Simulation summary

scalar-relativistic CCSD(T) gives an isolated system of one neutral aluminum atom and one neutral iodine atom (lowest electronic state found, relative to the separate atoms) (remark: not checked against measurements) an interaction energy at a separation of 0.25 Å of 7380.5 eV, an interaction energy at a separation of 0.3 Å of 4923.9 eV, an interaction energy at a separation of 0.35 Å of 3419.8 eV, an interaction energy at a separation of 0.4 Å of 2414.9 eV, an interaction energy at a separation of 0.45 Å of 1749.7 eV and an interaction energy at a separation of 0.6 Å of 773.9 eV. PBE0-D3(BJ)//ωB97X-D3(BJ) gives gaseous Mo(N(SiH3)2)(N(CH3)2)3 a ΔE(singlet → triplet) of 29.1 kJ/mol. r²SCAN ΔSCF on r²SCAN+rVV10 geometries gives a surface Ru atom (bonded to 9 Ru, and to C of the adsorbate; 0.1 Å above the adsorbate-free surface's top heavy atom; one of 2 alike) beside intact adsorbed W(CO)6 on clean Ru(0001) surface (coverage 0.99 per nm²) (remark: its lab check passed, but had no case like this; at best metastable, as a reacted form is lower) a Ru 3d5/2 core-level binding energy relative to EF (calibrated against one experimental peak) of 279.68 eV, a Ru 3d5/2 binding energy shift relative to the substrate peak of -0.31 eV, an initial-state term of ΔEB(Ru 3d5/2) relative to the substrate line of -0.31 eV and a final-state relaxation term in BE(Ru 3d5/2) − BE(substrate Ru 3d5/2) of 0.00 eV. LAK on r²SCAN geometries predicts that a Ga atom (bonded to 4 O; 3.99 Å from the defect) at interstitial H (charge +1; as a hydroxyl; nearest metals Zn at 2.5 Å, Zn at 2.5 Å, Zn at 2.5 Å, In at 2.6 Å and Zn at 3.1 Å) in amorphous multicomponent oxide with In, Ga and Zn cations in a mole ratio of 1:3:6 (remark: such values missed their lab check; a learned potential made the glass; the sign means little, as η is near 1) has a ⁷¹Ga NMR quadrupolar coupling parameter C_Q of -18.0 MHz. LDA on r²SCAN+rVV10 geometries gives a free-standing (-101) slab of monoclinic (P21/c) Hf0.5Zr0.5O2 with 8 cation layers (Hf and Zr in alternate planes, with 1 HCl taken up on each face per 35 Å² cell) (remark: not checked against measurements) a surface formation energy (mean of both faces, relative to the crystal and free HCl at 0 K) of 0.58 J m-2, a ΔE vs. bulk m-phase (P21/c) and free HCl at 0 K of 158.7 meV per cation and an adsorption energy per HCl relative to the bare film (negative if favorable) of -2.182 eV. r²SCAN-D4//ωB97X-D3(BJ) gives the gas-phase reaction HF + Si(OSiH3)3 → H + SiF(OSiH3)3 (second reactant: a molecular model of an E′ centre, which is a threefold Si with an unpaired electron; surface modeled: silica) (remark: not checked against measurements) an enthalpy of reaction at 298 K of -114.9 kJ/mol. r²SCAN ΔSCF on r²SCAN+rVV10 geometries gives a surface N atom (bonded to 3 Si; 3.6 Å below the adsorbate-free surface's top heavy atom) beside intact adsorbed BuNH2 on amorphous Si3N4 with 4.3 NH2 and 4.3 NH per nm² (coverage 0.86 per nm²) (remark: its lab check passed, but had no case like this; one small patch, and a learned potential made the glass; the surface is metastable, as it has a lower form; a bond of the surface opens) a N 1s binding energy (referenced to the vacuum level of the adsorbate-free surface, calibrated to one measured line) of 401.23 eV, a N 1s binding energy shift relative to the substrate peak of 0.21 eV, an initial-state term of ΔEB(N 1s) relative to the substrate line of 0.41 eV and a final-state relaxation term in BE(N 1s) − BE(substrate N 1s) of -0.20 eV. PBE0-D3(BJ) predicts that the gas-phase reaction Te(OEt)2 → TeH(OEt) + MeCHO has an imaginary frequency of the transition state (absolute value) of 481 1/cm, a transition-state C-H bond length (bond being broken) of 1.301 Å, a transition-state Te-O bond length (bond being broken) of 2.189 Å and a Te···H separation in the TS structure for the nascent bond of 1.883 Å. binary-encounter-Bethe (BEB) theory on Hartree-Fock orbitals with an ωB97M-V threshold gives gaseous SiF3I (name: trifluoroiodosilane) (remark: not checked against measurements) a 12 eV total electron ionisation (EI) cross-section of 0.440 Å², a 15 eV total electron ionisation (EI) cross-section of 1.48 Å², a 20 eV total electron ionisation (EI) cross-section of 3.05 Å², a 30 eV total electron ionisation (EI) cross-section of 5.90 Å², a 50 eV total electron ionisation (EI) cross-section of 8.41 Å² and a 70 eV total electron ionisation (EI) cross-section of 9.11 Å². DFT (PBEsol) gives Au_3 on low-temperature (α) cristobalite SiO2(101), 4.9 F·nm⁻² (lowest form found, unreacted with the surface) (remark: the same calculation in r2SCAN+rVV10 missed its lab check) an average adatom–adatom binding energy per atom of the cluster, isolated-adatom reference (positive = attractive) of 1.38 eV, a single-atom removal energy, referenced to an isolated adatom on the surface of 1.38 eV, a per-atom energy with the bulk metal as zero of 2.24 eV and a binding energy per atom relative to free atoms (positive = bound) of 1.49 eV. hybrid DFT (HSE06) gives interstitial Ru in zinc-blende InSb (space group F-43m) (remark: the guest may have taken a host atom's site) a nearest-neighbour distance dNN of Ru (neighbour: Sb), charge +1 of 2.61 Å and a nearest-neighbour distance dNN of Ru (neighbour: In), charge 0 of 2.60 Å. hybrid DFT (HSE06) predicts that interstitial H in alpha-Al2O3 (space group R-3c) (charge 0, spin 1/2, about S6 symmetry, nucleus: Al with 6 O at 1.85 to 1.98 Å, 2.77 Å from the atom with the most spin, mean of 6 alike) (remark: this charge is never the stable one) has a ²⁷Al quadrupolar coupling constant of 1.76 MHz, an EFG asymmetry parameter η of 0.38 and a net spin within the atom's Voronoi cell of -0.001 electrons. HSE06 on r²SCAN+rVV10 geometries gives monoclinic P21/c Hf0.5Zr0.5O2 with 6.25% cation-site Y doping and 1.56% of O sites vacant for charge compensation (clamped to the polar phase's (111) plane at 0% biaxial strain, in its own lowest orientation, one quasi-random Hf15Zr15Y2O63 cell) (remark: not checked against measurements; the monoclinic phase is strongly distorted) a highest occupied level relative to that of the polar Pca2_1 film, aligned at the anions of -0.08 eV and a conduction-band offset relative to the polar Pca21 film (anion-aligned) of 0.44 eV. r²SCAN with spin–orbit coupling + Boltzmann transport with a constant relaxation time gives Sn6Nb6Y (space group P6/mmm, no. 191) (r2SCAN structure) (remark: the same calculation in r2SCAN missed its lab check on Hall coefficients for a constant mean free path) an ordinary low-field Hall coefficient RH for B ∥ a at 295 K (negative for electrons) of -3.94 ×10⁻¹⁰ m³/C, a normal Hall coefficient at 295 K in a weak magnetic field parallel to c (negative for n-type conduction) of 6.39 ×10⁻¹⁰ m³/C and a low-field ordinary Hall constant at 295 K, averaged over field directions (positive if hole-like) of -0.496 ×10⁻¹⁰ m³/C. LAK on r²SCAN geometries predicts that an O atom (bonded to 1 In, 1 Ga and 1 Zn; 2.00 Å from the defect) at interstitial H (charge +1; as a hydroxyl; nearest metals Ga at 2.3 Å, Zn at 2.5 Å, In at 2.6 Å, Ga at 2.8 Å and Zn at 3.4 Å) in low-density non-crystalline InGaZnO4 (mass density 5.24 g/cm³) (remark: such values missed their lab check; a learned potential made the glass; includes a lasting rearrangement of the glass) has a ¹⁷O quadrupolar coupling constant C_Q of 3.88 MHz. DFT (r2SCAN) predicts that an O atom (bonded to 1 Ga and 2 Zn; to 1 In, 1 Ga and 1 Zn without the defect; 3.02 Å from the defect) at interstitial H (charge -1; as a hydroxyl; nearest metals Zn at 2.4 Å, Ga at 2.5 Å, In at 2.7 Å, In at 2.7 Å and In at 2.7 Å) in amorphous multicomponent oxide with In, Ga and Zn cations in a mole ratio of 2:1:3 (remark: not checked against measurements; a learned potential made the glass; metals trap two of the electrons, and in HSE06 such forms are almost never as stable as charge +1; includes a lasting rearrangement of the glass; without the cell's charged background, about 0.2 eV higher per unit of positive charge; with the core hole its sign may differ) has an initial-state O 1s core-level shift (CLS) from the mean O binding energy in the defect-free film of 0.20 eV and an O 1s binding energy shift without final-state effects, relative to the same atom in the absence of the defect of 0.47 eV.